Relaxed structures from a DFT study of the reaction O-W(NtBu)2(NMe2)* + H → O-W(NtBu)2* + HNMe2 (ligand's removal by a hydrogen atom; following O-H* + W(NtBu)2(NMe2)2 → O-W(NtBu)2(NMe2)* + HNMe2; the grafted W is bonded to one O of the surface) on α-cristobalite SiO2(101) with 4.9 single silanols per nm²

They can include metastable forms, forms that only their symmetry keeps from distorting, and reference structures, such as a clean host or a free molecule. Many lattices were held, and may come from another functional. Learned potentials proposed many of the starting structures, and made any amorphous part.

A slab (10 C, 40 H, 3 N, 64 O, 32 Si and 1 W atoms, net moment 1 μB), relaxed in r2SCAN+rVV10 with the first 40 atoms held:
150
Lattice="12.8567 0 0 -2.0524 12.6918 0 0 0 25" pbc="T T F"
H 7.08 2.814 6
H 3.353 5.987 6
H -0.375 9.16 6
H 8.755 12.333 6
H 1.73 0.184 6.474
H 10.859 3.357 6.474
H 7.132 6.53 6.474
H 3.405 9.703 6.474
O 5.86 1.102 7.332
O 2.133 4.275 7.332
O 11.262 7.448 7.332
O 7.535 10.621 7.332
Si 6.589 2.542 7.355
Si 2.862 5.715 7.355
Si -0.866 8.888 7.355
Si 8.264 12.061 7.355
Si 2.254 0.295 7.843
O 9.267 0.518 7.774
Si 11.383 3.467 7.843
O 5.539 3.691 7.774
Si 7.656 6.64 7.843
O 1.812 6.864 7.774
Si 3.929 9.813 7.843
O 10.941 10.037 7.774
O 0 2.816 7.898
O 9.129 5.989 7.898
O 5.402 9.162 7.898
O 1.675 12.335 7.898
Si 5.232 0.017 8.345
O 2.383 1.84 8.29
Si 1.505 3.19 8.345
O 11.512 5.013 8.29
Si 10.634 6.363 8.345
O 7.785 8.186 8.29
Si 6.907 9.536 8.345
O 4.058 11.358 8.29
O 7.806 2.577 8.414
O 4.078 5.75 8.414
O 0.351 8.923 8.414
O 9.481 12.096 8.414
Si 10.776 11.238 8.845
Si 9.11 1.721 8.851
O 10.409 2.681 8.864
Si 5.378 4.89 8.85
O 6.68 5.848 8.865
Si 1.651 8.066 8.857
O 2.954 9.021 8.864
O -0.775 12.19 8.868
O 5.225 0.627 9.848
O 1.528 3.852 9.811
O 10.673 7.007 9.821
O 6.921 10.181 9.824
O 5.195 4.277 10.334
O 10.53 10.649 10.328
O 8.955 1.152 10.353
O 1.466 7.504 10.362
O 0.13 2.135 11.218
Si 0.87 3.579 11.249
O 9.197 5.335 11.204
O 5.451 8.538 11.237
Si 4.594 0.39 11.32
Si 9.988 6.748 11.251
Si 6.254 9.945 11.273
O 1.74 11.673 11.312
O -0.183 4.757 11.593
O 8.965 7.948 11.581
O 5.264 11.164 11.629
O 3.597 1.611 11.693
Si 11.054 10.823 11.845
Si 9.435 1.377 11.885
Si 5.677 4.521 11.86
Si 1.934 7.697 11.905
O -0.344 10.163 12.004
O 7.146 3.907 12.131
O 3.407 7.081 12.143
O 10.909 0.772 12.159
O 5.806 6.097 12.165
O -1.655 12.384 12.244
O 9.549 2.946 12.259
O 2.029 9.25 12.334
O 5.766 0.39 12.437
Si 12.471 1.1 12.36
O 2.034 3.63 12.363
Si 8.689 4.306 12.357
O 11.139 6.755 12.391
Si 4.96 7.461 12.351
O 7.428 9.932 12.387
Si 1.162 10.618 12.407
Si -0.394 5.889 12.735
Si 8.739 9.062 12.735
O 8.379 0.613 12.827
Si 3.347 2.781 12.791
O 4.626 3.777 12.839
O 0.881 6.875 12.829
O 10.015 10.058 12.829
Si 5.075 12.278 12.798
O -0.09 1.766 13.826
O 8.913 5.02 13.811
O 5.2 8.059 13.838
O 1.206 11.282 13.859
H 0.854 1.838 14.056
H 9.825 4.987 14.139
H 6.116 8.221 14.106
O 2.925 2.207 14.244
O -0.746 5.17 14.158
H 8.676 7.393 14.224
O 8.426 8.323 14.155
H -0.349 4.306 14.318
O 5.034 11.637 14.277
H 4.25 11.194 14.634
H 3.518 1.642 14.812
H 6.757 1.555 14.872
H 5.58 2.879 14.987
H -1.003 10.376 14.955
H 10.597 11.634 14.99
H 3.173 8.054 15.124
C 6.241 2.227 15.56
C -1.44 11.173 15.557
W 1.64 11.719 15.72
H 5.213 9.454 15.918
N -0.461 12.179 15.879
N 4.422 0.636 15.98
H 6.993 2.854 16.048
H 0.19 0.994 16.19
H 1.723 7.986 16.151
C 2.815 8.036 16.154
N 2.749 10.446 16.23
H 10.978 10.748 16.47
C 5.466 1.432 16.615
H 3.207 7.135 16.636
C 1.062 0.557 16.692
H 4.889 12.548 16.73
H 1.823 1.316 16.861
C 3.284 9.289 16.903
C 4.814 9.372 16.929
H 4.047 3.034 16.999
H 0.998 11.503 17.32
C 6.424 0.542 17.403
H 5.229 8.473 17.394
H 5.138 10.243 17.503
C 4.744 2.404 17.558
H 0.723 0.162 17.66
H 7.17 1.158 17.914
H 5.473 3.051 18.055
H 3.827 12.648 18.148
H 4.186 1.853 18.32
H 1.658 9.208 18.34
C 2.749 9.27 18.339
H 3.152 8.403 18.87
H 3.044 10.178 18.87

A slab (10 C, 40 H, 3 N, 64 O, 32 Si and 1 W atoms, net moment 1 μB), relaxed in r2SCAN+rVV10 with the first 40 atoms held:
150
Lattice="12.8567 0 0 -2.0524 12.6918 0 0 0 25" pbc="T T F"
H 7.08 2.814 6
H 3.353 5.987 6
H -0.375 9.16 6
H 8.755 12.333 6
H 1.73 0.184 6.474
H 10.859 3.357 6.474
H 7.132 6.53 6.474
H 3.405 9.703 6.474
O 5.86 1.102 7.332
O 2.133 4.275 7.332
O 11.262 7.448 7.332
O 7.535 10.621 7.332
Si 6.589 2.542 7.355
Si 2.862 5.715 7.355
Si -0.866 8.888 7.355
Si 8.264 12.061 7.355
Si 2.254 0.295 7.843
O 9.267 0.518 7.774
Si 11.383 3.467 7.843
O 5.539 3.691 7.774
Si 7.656 6.64 7.843
O 1.812 6.864 7.774
Si 3.929 9.813 7.843
O 10.941 10.037 7.774
O 0 2.816 7.898
O 9.129 5.989 7.898
O 5.402 9.162 7.898
O 1.675 12.335 7.898
Si 5.232 0.017 8.345
O 2.383 1.84 8.29
Si 1.505 3.19 8.345
O 11.512 5.013 8.29
Si 10.634 6.363 8.345
O 7.785 8.186 8.29
Si 6.907 9.536 8.345
O 4.058 11.358 8.29
O 7.806 2.577 8.414
O 4.078 5.75 8.414
O 0.351 8.923 8.414
O 9.481 12.096 8.414
Si 9.111 1.722 8.849
Si 10.775 11.239 8.842
O 10.409 2.681 8.864
Si 5.378 4.89 8.854
O 6.68 5.847 8.866
Si 1.65 8.065 8.855
O 2.954 9.019 8.867
O -0.773 12.187 8.869
O 5.244 0.623 9.848
O 1.537 3.856 9.809
O 10.676 7.011 9.82
O 6.922 10.158 9.836
O 5.191 4.295 10.347
O 10.505 10.655 10.323
O 8.958 1.157 10.353
O 1.446 7.492 10.354
O 0.141 2.135 11.201
Si 0.884 3.576 11.249
O 9.183 5.354 11.2
Si 4.613 0.382 11.318
Si 9.991 6.756 11.25
O 5.461 8.539 11.297
Si 6.272 9.943 11.297
O 1.761 11.665 11.308
O -0.171 4.75 11.599
O 8.983 7.967 11.588
O 5.3 11.18 11.64
O 3.606 1.6 11.665
Si 11.056 10.834 11.827
Si 9.447 1.396 11.879
Si 5.669 4.517 11.88
Si 1.923 7.681 11.892
O -0.343 10.162 11.945
O 10.917 0.782 12.149
O 7.146 3.91 12.131
O 3.393 7.056 12.112
O 9.563 2.967 12.244
O 5.788 6.089 12.222
O -1.641 12.394 12.229
O 2.026 9.234 12.316
O 5.776 0.387 12.444
Si 12.479 1.11 12.351
O 2.045 3.615 12.365
Si 8.687 4.317 12.351
O 11.141 6.748 12.391
Si 4.933 7.452 12.383
O 7.447 9.929 12.413
Si 1.16 10.601 12.377
Si -0.395 5.88 12.738
O 8.391 0.647 12.831
Si 3.351 2.747 12.785
O 0.874 6.876 12.836
Si 8.77 9.071 12.755
O 10.038 10.079 12.841
Si 5.1 12.299 12.804
O 4.63 3.743 12.851
O -0.087 1.784 13.81
O 8.91 5.033 13.806
O 1.151 11.228 13.846
O 5.087 8.043 13.887
H 0.856 1.85 14.054
H 9.819 4.987 14.139
O 2.915 2.12 14.21
O -0.747 5.161 14.162
H 8.669 7.372 14.2
H 5.974 8.294 14.171
O 8.52 8.327 14.182
H -0.382 4.279 14.304
O 5.076 11.644 14.28
H -0.669 9.545 14.537
H 4.234 11.332 14.648
H -1.207 12.018 14.593
H 3.474 1.493 14.755
H 5.628 2.638 14.926
H 6.812 1.377 15.328
C -0.689 9.537 15.626
C 6.14 2.13 15.746
H 3.34 7.892 15.711
W 1.795 11.503 15.688
C -1.305 11.906 15.671
H 10.525 11.606 15.907
N 4.333 0.514 15.971
H 0.04 8.813 15.992
H 11.161 9.259 15.953
H 5.224 9.598 15.984
N -0.334 10.886 16.126
H 0.974 0.168 16.15
H 6.742 2.873 16.279
H 3.664 3.062 16.514
N 2.728 10.34 16.607
C 5.143 1.475 16.709
C 3.147 7.961 16.783
H 2.089 7.756 16.97
C 5.005 9.628 17.052
H -0.361 10.854 17.142
C 4.208 2.536 17.302
H 3.739 7.193 17.29
C 3.519 9.355 17.301
H 6.571 0.013 17.407
H 5.288 10.612 17.433
H 5.61 8.87 17.556
C 5.904 0.769 17.829
H 4.787 3.268 17.873
H 3.482 2.068 17.974
H 6.503 1.487 18.397
H 5.207 0.272 18.511
C 3.208 9.467 18.798
H 2.142 9.302 18.979
H 3.474 10.459 19.169
H 3.773 8.717 19.359

A slab (10 C, 40 H, 3 N, 64 O, 32 Si and 1 W atoms, net moment 1 μB), relaxed in r2SCAN+rVV10 with the first 40 atoms held:
150
Lattice="12.8567 0 0 -2.0524 12.6918 0 0 0 25" pbc="T T F"
H 7.08 2.814 6
H 3.353 5.987 6
H -0.375 9.16 6
H 8.755 12.333 6
H 1.73 0.184 6.474
H 10.859 3.357 6.474
H 7.132 6.53 6.474
H 3.405 9.703 6.474
O 5.86 1.102 7.332
O 2.133 4.275 7.332
O 11.262 7.448 7.332
O 7.535 10.621 7.332
Si 6.589 2.542 7.355
Si 2.862 5.715 7.355
Si -0.866 8.888 7.355
Si 8.264 12.061 7.355
Si 2.254 0.295 7.843
O 9.267 0.518 7.774
Si 11.383 3.467 7.843
O 5.539 3.691 7.774
Si 7.656 6.64 7.843
O 1.812 6.864 7.774
Si 3.929 9.813 7.843
O 10.941 10.037 7.774
O 0 2.816 7.898
O 9.129 5.989 7.898
O 5.402 9.162 7.898
O 1.675 12.335 7.898
Si 5.232 0.017 8.345
O 2.383 1.84 8.29
Si 1.505 3.19 8.345
O 11.512 5.013 8.29
Si 10.634 6.363 8.345
O 7.785 8.186 8.29
Si 6.907 9.536 8.345
O 4.058 11.358 8.29
O 7.806 2.577 8.414
O 4.078 5.75 8.414
O 0.351 8.923 8.414
O 9.481 12.096 8.414
Si 5.378 4.89 8.85
Si 10.776 11.238 8.845
Si 9.11 1.721 8.851
O 10.409 2.68 8.864
O 6.68 5.848 8.866
Si 1.652 8.066 8.857
O 2.954 9.021 8.865
O -0.774 12.189 8.869
O 5.228 0.63 9.847
O 1.527 3.852 9.811
O 10.673 7.006 9.822
O 6.92 10.181 9.825
O 5.195 4.275 10.333
O 10.523 10.649 10.326
O 8.956 1.152 10.354
O 1.468 7.503 10.363
O 0.129 2.135 11.216
Si 0.869 3.579 11.249
O 9.197 5.335 11.208
O 5.454 8.536 11.238
Si 4.593 0.389 11.316
Si 9.99 6.747 11.253
Si 6.255 9.945 11.274
O 1.737 11.673 11.298
O -0.183 4.757 11.596
O 8.966 7.948 11.583
O 5.264 11.162 11.633
O 3.594 1.609 11.689
Si 11.052 10.823 11.841
Si 9.435 1.376 11.886
Si 5.677 4.518 11.859
Si 1.935 7.698 11.905
O -0.347 10.161 11.993
O 7.147 3.903 12.131
O 3.409 7.085 12.149
O 10.907 0.769 12.162
O 5.805 6.094 12.165
O -1.654 12.383 12.241
O 9.55 2.945 12.262
O 2.028 9.252 12.331
O 5.761 0.385 12.438
Si 12.471 1.099 12.357
O 2.033 3.629 12.362
Si 8.689 4.304 12.359
O 11.139 6.755 12.394
Si 4.964 7.46 12.352
O 7.429 9.932 12.389
Si 1.158 10.619 12.393
Si -0.393 5.89 12.737
Si 8.741 9.062 12.737
O 8.376 0.614 12.827
Si 3.346 2.779 12.788
O 4.626 3.772 12.837
O 0.881 6.878 12.83
O 10.015 10.059 12.829
Si 5.073 12.279 12.799
O -0.089 1.765 13.822
O 8.908 5.017 13.815
O 5.212 8.058 13.837
O 1.197 11.293 13.839
H 0.856 1.836 14.05
H 9.819 4.984 14.145
H 6.129 8.216 14.103
O 2.922 2.201 14.238
O -0.741 5.17 14.162
H 8.679 7.393 14.225
O 8.432 8.325 14.158
H -0.349 4.302 14.315
O 5.031 11.64 14.279
H 4.243 11.202 14.635
H 3.519 1.638 14.807
H 6.737 1.559 14.872
H -1.027 10.414 14.899
H 5.564 2.886 14.996
H 3.149 8.096 15.04
H 10.549 11.646 15.008
C -1.455 11.194 15.529
C 6.224 2.227 15.565
W 1.623 11.722 15.702
N -0.476 12.206 15.833
H 5.2 9.481 15.883
N 4.406 0.636 15.972
H 6.978 2.849 16.057
H 1.717 7.97 16.087
C 2.809 8.04 16.074
H 0.138 0.983 16.175
N 2.729 10.446 16.207
H 3.225 7.132 16.521
H 11.015 10.745 16.455
C 1.055 0.596 16.634
C 5.447 1.428 16.614
H 1.798 1.386 16.73
H 4.878 12.549 16.727
C 3.267 9.278 16.854
C 4.796 9.372 16.89
H 4.02 3.023 17
H 5.217 8.465 17.334
H 0.966 11.493 17.293
C 6.401 0.533 17.402
H 5.111 10.232 17.486
H 0.797 0.225 17.635
C 4.718 2.393 17.559
H 7.137 1.149 17.928
H 5.441 3.041 18.061
H 3.799 12.629 18.135
H 4.161 1.834 18.316
H 1.631 9.154 18.276
C 2.722 9.223 18.285
H 3.126 8.346 18.799
H 3.007 10.12 18.84

A slab (8 C, 33 H, 2 N, 64 O, 32 Si and 1 W atoms, net moment 1 μB), relaxed in r2SCAN+rVV10 with the first 40 atoms held:
140
Lattice="12.8567 0 0 -2.0524 12.6918 0 0 0 25" pbc="T T F"
H 7.08 2.814 6
H 3.353 5.987 6
H -0.375 9.16 6
H 8.755 12.333 6
H 1.73 0.184 6.474
H 10.859 3.357 6.474
H 7.132 6.53 6.474
H 3.405 9.703 6.474
O 5.86 1.102 7.332
O 2.133 4.275 7.332
O 11.262 7.448 7.332
O 7.535 10.621 7.332
Si 6.589 2.542 7.355
Si 2.862 5.715 7.355
Si -0.866 8.888 7.355
Si 8.264 12.061 7.355
Si 2.254 0.295 7.843
O 9.267 0.518 7.774
Si 11.383 3.467 7.843
O 5.539 3.691 7.774
Si 7.656 6.64 7.843
O 1.812 6.864 7.774
Si 3.929 9.813 7.843
O 10.941 10.037 7.774
O 0 2.816 7.898
O 9.129 5.989 7.898
O 5.402 9.162 7.898
O 1.675 12.335 7.898
Si 5.232 0.017 8.345
O 2.383 1.84 8.29
Si 1.505 3.19 8.345
O 11.512 5.013 8.29
Si 10.634 6.363 8.345
O 7.785 8.186 8.29
Si 6.907 9.536 8.345
O 4.058 11.358 8.29
O 7.806 2.577 8.414
O 4.078 5.75 8.414
O 0.351 8.923 8.414
O 9.481 12.096 8.414
Si 9.11 1.722 8.85
Si 10.773 11.236 8.849
O 10.409 2.679 8.865
Si 5.378 4.891 8.853
O 6.68 5.849 8.864
Si 1.652 8.064 8.859
O 2.952 9.024 8.864
O -0.773 12.184 8.868
O 5.236 0.627 9.841
O 1.534 3.839 9.819
O 10.67 7.015 9.817
O 6.921 10.192 9.823
O 5.201 4.3 10.346
O 10.493 10.66 10.329
O 8.949 1.153 10.356
O 1.488 7.486 10.361
O 0.132 2.146 11.241
O 9.191 5.357 11.208
O 5.446 8.545 11.222
Si 4.576 0.429 11.298
Si 0.88 3.584 11.267
Si 9.991 6.764 11.252
Si 6.264 9.938 11.268
O 1.712 11.724 11.346
O 3.608 1.671 11.632
O -0.168 4.772 11.596
O 8.97 7.97 11.581
O 5.274 11.159 11.656
Si 11.03 10.836 11.845
Si 9.458 1.399 11.876
Si 5.678 4.539 11.878
Si 1.933 7.707 11.908
O -0.37 10.163 11.945
O 7.15 3.927 12.14
O 10.915 0.778 12.15
O 9.555 2.964 12.244
O 5.803 6.116 12.199
O 3.414 7.127 12.191
O -1.65 12.391 12.236
O 2.005 9.273 12.286
O 5.786 0.457 12.394
Si 12.48 1.105 12.383
O 2.036 3.638 12.393
Si 8.694 4.325 12.362
O 11.144 6.768 12.387
Si 4.972 7.488 12.369
O 7.421 9.943 12.398
Si 1.114 10.62 12.388
Si -0.392 5.9 12.74
Si 8.74 9.072 12.745
Si 5.082 12.34 12.733
O 8.397 0.631 12.835
Si 3.357 2.786 12.794
O 0.883 6.889 12.834
O 10.005 10.072 12.842
O 4.628 3.793 12.85
O -0.111 1.763 13.847
O 8.931 5.023 13.818
O 5.292 8.148 13.824
O 1.093 11.233 13.887
H 6.221 8.097 14.103
O 8.379 8.326 14.15
H 0.805 1.722 14.167
O 3.004 2.1 14.208
H 9.84 4.972 14.153
O -0.76 5.187 14.159
H 8.744 7.443 14.291
O 4.873 11.673 14.262
H -0.327 4.35 14.364
H 5.234 10.779 14.397
H 3.665 1.475 14.633
W 2.735 11.501 14.845
H 6.6 2.507 15.358
H 3.381 7.47 15.383
N 4.86 0.495 15.508
H 4.989 3.218 15.553
N 3.142 10.087 15.812
H 1.742 7.822 15.966
C 5.784 2.674 16.068
C 2.792 7.745 16.26
H 5.366 8.693 16.365
C 5.273 1.336 16.62
H 7.256 0.464 16.735
C 3.285 9.081 16.828
H 6.158 3.302 16.882
H 3.26 2.056 17.003
H 2.887 6.954 17.01
C 4.76 8.976 17.229
C 6.401 0.644 17.391
C 4.076 1.573 17.546
H 5.121 9.933 17.616
H 1.39 9.581 17.76
H 4.004 12.373 17.779
H 3.712 0.621 17.943
H 4.892 8.215 18.003
C 2.44 9.478 18.045
H 6.732 1.263 18.23
H 4.361 2.214 18.385
H 2.783 10.431 18.455
H 2.517 8.715 18.825

A slab (8 C, 33 H, 2 N, 64 O, 32 Si and 1 W atoms, net moment 1 μB), relaxed in r2SCAN+rVV10 with the first 40 atoms held:
140
Lattice="12.8567 0 0 -2.0524 12.6918 0 0 0 25" pbc="T T F"
H 7.08 2.814 6
H 3.353 5.987 6
H -0.375 9.16 6
H 8.755 12.333 6
H 1.73 0.184 6.474
H 10.859 3.357 6.474
H 7.132 6.53 6.474
H 3.405 9.703 6.474
O 5.86 1.102 7.332
O 2.133 4.275 7.332
O 11.262 7.448 7.332
O 7.535 10.621 7.332
Si 6.589 2.542 7.355
Si 2.862 5.715 7.355
Si -0.866 8.888 7.355
Si 8.264 12.061 7.355
Si 2.254 0.295 7.843
O 9.267 0.518 7.774
Si 11.383 3.467 7.843
O 5.539 3.691 7.774
Si 7.656 6.64 7.843
O 1.812 6.864 7.774
Si 3.929 9.813 7.843
O 10.941 10.037 7.774
O 0 2.816 7.898
O 9.129 5.989 7.898
O 5.402 9.162 7.898
O 1.675 12.335 7.898
Si 5.232 0.017 8.345
O 2.383 1.84 8.29
Si 1.505 3.19 8.345
O 11.512 5.013 8.29
Si 10.634 6.363 8.345
O 7.785 8.186 8.29
Si 6.907 9.536 8.345
O 4.058 11.358 8.29
O 7.806 2.577 8.414
O 4.078 5.75 8.414
O 0.351 8.923 8.414
O 9.481 12.096 8.414
Si 10.773 11.236 8.849
Si 9.11 1.722 8.85
O 10.409 2.679 8.865
Si 5.378 4.891 8.853
O 6.68 5.849 8.864
Si 1.652 8.064 8.859
O 2.952 9.024 8.864
O -0.773 12.184 8.868
O 5.238 0.628 9.84
O 1.534 3.838 9.82
O 10.671 7.014 9.818
O 6.921 10.19 9.823
O 5.2 4.301 10.347
O 10.49 10.659 10.328
O 8.947 1.153 10.357
O 1.487 7.485 10.36
O 0.134 2.141 11.24
O 9.195 5.349 11.205
O 5.45 8.536 11.221
Si 4.577 0.425 11.297
Si 0.881 3.579 11.268
Si 9.992 6.758 11.252
Si 6.265 9.932 11.268
O 1.714 11.718 11.338
O 3.607 1.664 11.633
O -0.167 4.766 11.598
O 8.969 7.962 11.582
O 5.271 11.149 11.656
Si 11.029 10.831 11.843
Si 9.455 1.393 11.878
Si 5.677 4.535 11.879
Si 1.932 7.704 11.908
O -0.37 10.159 11.94
O 10.915 0.774 12.148
O 7.151 3.924 12.136
O 5.802 6.111 12.207
O 3.414 7.125 12.189
O -1.651 12.386 12.238
O 9.551 2.957 12.25
O 2.003 9.27 12.288
O 5.786 0.451 12.393
Si 12.479 1.1 12.382
O 2.036 3.632 12.394
Si 8.694 4.321 12.361
O 11.144 6.763 12.387
Si 4.972 7.485 12.37
O 7.422 9.937 12.398
Si 1.112 10.618 12.383
Si -0.391 5.895 12.741
Si 8.74 9.065 12.745
Si 5.079 12.33 12.733
O 8.397 0.619 12.834
Si 3.357 2.78 12.795
O 0.884 6.885 12.832
O 10.005 10.065 12.84
O 4.629 3.786 12.85
O -0.113 1.759 13.845
O 8.929 5.024 13.816
O 5.288 8.15 13.824
O 1.089 11.241 13.878
H 6.214 8.099 14.109
O 8.381 8.319 14.15
H 0.803 1.718 14.167
O 3.005 2.095 14.21
H 9.835 4.969 14.157
O -0.755 5.183 14.161
H 8.737 7.432 14.285
O 4.869 11.659 14.26
H -0.327 4.342 14.361
H 5.215 10.757 14.387
H 3.666 1.47 14.633
W 2.731 11.495 14.839
H 6.583 2.512 15.424
H 3.384 7.448 15.351
N 4.859 0.483 15.516
H 4.964 3.207 15.608
H 1.714 7.811 15.828
N 3.123 10.068 15.793
C 5.756 2.661 16.125
C 2.742 7.72 16.19
H 5.311 8.661 16.445
C 5.248 1.309 16.646
H 7.233 0.443 16.778
C 3.208 9.047 16.802
H 2.78 6.922 16.937
H 3.218 1.995 17.005
H 6.113 3.278 16.955
C 4.659 8.931 17.28
C 6.369 0.614 17.426
C 4.033 1.52 17.557
H 1.266 9.541 17.628
H 5 9.881 17.7
H 3.971 12.338 17.8
H 3.679 0.559 17.94
H 4.748 8.158 18.049
C 2.297 9.432 17.974
H 6.687 1.226 18.275
H 4.296 2.159 18.405
H 2.617 10.381 18.412
H 2.326 8.661 18.749

A slab (8 C, 33 H, 2 N, 64 O, 32 Si and 1 W atoms, net moment 1 μB), relaxed in r2SCAN+rVV10 with the first 40 atoms held:
140
Lattice="12.8567 0 0 -2.0524 12.6918 0 0 0 25" pbc="T T F"
H 7.08 2.814 6
H 3.353 5.987 6
H -0.375 9.16 6
H 8.755 12.333 6
H 1.73 0.184 6.474
H 10.859 3.357 6.474
H 7.132 6.53 6.474
H 3.405 9.703 6.474
O 5.86 1.102 7.332
O 2.133 4.275 7.332
O 11.262 7.448 7.332
O 7.535 10.621 7.332
Si 6.589 2.542 7.355
Si 2.862 5.715 7.355
Si -0.866 8.888 7.355
Si 8.264 12.061 7.355
Si 2.254 0.295 7.843
O 9.267 0.518 7.774
Si 11.383 3.467 7.843
O 5.539 3.691 7.774
Si 7.656 6.64 7.843
O 1.812 6.864 7.774
Si 3.929 9.813 7.843
O 10.941 10.037 7.774
O 0 2.816 7.898
O 9.129 5.989 7.898
O 5.402 9.162 7.898
O 1.675 12.335 7.898
Si 5.232 0.017 8.345
O 2.383 1.84 8.29
Si 1.505 3.19 8.345
O 11.512 5.013 8.29
Si 10.634 6.363 8.345
O 7.785 8.186 8.29
Si 6.907 9.536 8.345
O 4.058 11.358 8.29
O 7.806 2.577 8.414
O 4.078 5.75 8.414
O 0.351 8.923 8.414
O 9.481 12.096 8.414
Si 9.109 1.722 8.85
Si 10.773 11.236 8.849
O 10.409 2.679 8.865
Si 5.379 4.891 8.852
O 6.68 5.85 8.864
Si 1.652 8.064 8.859
O 2.952 9.024 8.864
O -0.773 12.185 8.868
O 5.238 0.625 9.841
O 1.538 3.838 9.82
O 10.672 7.014 9.817
O 6.926 10.195 9.821
O 5.205 4.299 10.345
O 10.498 10.66 10.331
O 8.944 1.154 10.357
O 1.487 7.486 10.361
O 0.138 2.142 11.239
O 9.206 5.347 11.208
O 5.458 8.537 11.208
Si 4.587 0.425 11.302
Si 0.886 3.58 11.269
Si 9.999 6.758 11.253
Si 6.271 9.933 11.265
O 1.722 11.721 11.355
O 3.619 1.667 11.637
O -0.161 4.767 11.598
O 8.975 7.96 11.585
O 5.276 11.147 11.66
Si 11.037 10.833 11.846
Si 9.461 1.391 11.875
Si 5.686 4.538 11.875
Si 1.939 7.703 11.907
O -0.362 10.162 11.949
O 10.921 0.769 12.134
O 7.158 3.924 12.136
O 5.814 6.114 12.198
O 3.423 7.124 12.179
O -1.644 12.388 12.24
O 9.558 2.954 12.251
O 2.011 9.268 12.29
O 5.802 0.454 12.392
Si 12.482 1.1 12.378
O 2.041 3.629 12.396
Si 8.702 4.319 12.363
O 11.155 6.768 12.384
Si 4.981 7.486 12.359
O 7.429 9.936 12.395
Si 1.122 10.616 12.395
Si -0.384 5.897 12.741
Si 8.747 9.067 12.745
Si 5.091 12.329 12.737
O 8.41 0.616 12.837
Si 3.366 2.784 12.795
O 4.634 3.795 12.848
O 0.894 6.882 12.835
O 10.013 10.066 12.841
O -0.12 1.761 13.843
O 8.935 5.02 13.818
O 5.301 8.157 13.809
O 1.106 11.223 13.897
H 6.228 8.101 14.092
H 0.792 1.715 14.172
O 3.023 2.102 14.214
H 9.844 4.972 14.153
O -0.758 5.185 14.16
O 8.384 8.325 14.152
H 8.749 7.442 14.295
O 4.889 11.661 14.265
H -0.325 4.349 14.368
H 5.227 10.756 14.392
H 3.682 1.475 14.635
W 2.747 11.494 14.858
H 6.799 2.331 15.307
H 5.24 3.169 15.381
H 3.515 7.471 15.398
N 4.887 0.486 15.517
N 3.175 10.081 15.818
C 5.972 2.609 15.967
H 1.872 7.759 16.003
C 2.929 7.726 16.282
H 5.467 8.779 16.349
C 5.34 1.356 16.59
H 6.361 3.267 16.75
H 7.24 0.334 16.82
C 3.375 9.084 16.836
H 3.385 2.265 16.872
H 3.068 6.943 17.034
C 4.859 9.044 17.217
C 6.387 0.628 17.438
C 4.145 1.751 17.464
H 5.183 10.019 17.591
H 1.475 9.504 17.793
H 3.695 0.86 17.911
H 3.903 12.419 17.88
H 5.033 8.297 17.997
C 2.532 9.448 18.064
H 6.749 1.275 18.243
H 4.467 2.419 18.269
H 2.838 10.417 18.467
H 2.653 8.691 18.844
